DFT results

Compound & Symmetry & Case & Method & Remark & Result \\
\hline
LiIn2BiS2 & I-4m2 & - & HSE06 & - & mean atomic volume 27.3 Å^3/atom \\
tetragonal titanium monosulphide (TiS) & I4$_{1}$md, no. 109 & (110) surface, 11.3 Å film & HISS & - & calculated lowest direct bandgap 0.887 eV \\
tetragonal MnFe$_{2}$Ni$_{3}$ & P4/mmm, no. 123 & gold incorporated on the nickel sublattice ($\mathrm{Au_{Ni}}$) (site 4 of 4), 16.7% Au & PBEsol & - & DOS within ~0.4 eV of E$_{F}$ 0.892 states/eV per atom; spin polarization P close to the Fermi level -37.24 %; net spin magnetisation per cell 20.86 Bohr magnetons; maximum local spin moment 3.240 Bohr magnetons \\
NbOBr2 & C2 & sheet, 1 layer & HISS & - & calculated lowest direct bandgap 2.583 eV \\
Mn$_{2}$ZnC & - & (11$\bar{2}$0)-oriented film, about 8 Å thick (on the ordered crystal's own axes), with Cr for the outermost Mn & HSE06 & - & DOS within ~0.2 eV of E$_{F}$ 0.265 states/eV per atom; spin polarization P close to the Fermi level 9.55 %; maximum local spin moment 2.916 Bohr magnetons \\
orthorhombic CrIr$_{2}$(001) slab & Cmcm, no. 63 & 6.4 Å film & r2SCAN & - & DOS within ~0.2 eV of E$_{F}$ 0.856 states/eV per atom \\
rhombohedral La$_{6}$ZrO$_{12}$ & R$\bar{3}$, no. 148 & neutral antisite zirconium on the lanthanum sublattice ($\mathrm{Zr_{La}}$), 38-atom cell & vdW-DF2 & - & DOS within ~0.4 eV of E$_{F}$ 0.995 states/eV per atom \\
rhombohedral ordered Ca$_{2}$AgIn$_{0.5}$Ga$_{0.5}$ & R$\bar{3}$m, no. 166 & zinc incorporated on the gallium sublattice ($\mathrm{Zn_{Ga}}$), 1 in 4 & r2SCAN & - & DOS within ~0.4 eV of E$_{F}$ 0.592 states/eV per atom \\
CuGaSi2O6 & R3 & neutral Cu-on-Ga antisite, 40-atom cell, from the pure elements & MS1 & doubtful: it includes the strain energy of another functional's geometry & formation energy 1.16 eV \\
KCuCl2 & - & (11-20) film, about 10 Å thick (on the ordered crystal's own axes), with Rb for the outermost K & HISS & - & calculated band gap 5.38 eV \\
rhombohedral MgLaPt$_{4}$Al$_{2}$(11$\bar{2}$0) slab & R$\bar{3}$m, no. 166 & 4.3 Å film & PBEsol & - & surface energy σ 1.42 J/m² \\
cubic ScVF$_{6}$ & Fm$\bar{3}$m, no. 225 & - & LDA+U & doubtful: the run may have ended in a false, metastable or unconverged electronic or spin state & DOS within ~0.4 eV of E$_{F}$ 0.380 states/eV per atom; maximum local spin moment 1.927 Bohr magnetons \\
tetragonal ScNi$_{2}$Ge$_{2}$ & I4/mmm, no. 139 & - & r2SCAN & - & ΔE$_{f}$ -0.61 eV per atom \\
cubic TiPdNi$_{4}$ & F$\bar{4}$3m, no. 216 & gold incorporated on the palladium sublattice ($\mathrm{Au_{Pd}}$), 1 in 4 & AM05 & doubtful: it includes the strain energy of another functional's geometry & substitution energy E$_{sub}$ -0.06 eV \\
hexagonal Zr$_{6}$GeSb$_{2}$(10$\bar{1}$0) slab & P$\bar{6}$2m, no. 189 & 6.5 Å film & HSE06 & - & work function φ 3.68 eV \\
trigonal MgLaNi$_{2}$Ga$_{2}$(11$\bar{2}$0) slab & P$\bar{3}$m1, no. 164 & 8.4 Å film & vdW-DF-C09 & - & work function φ 3.59 eV \\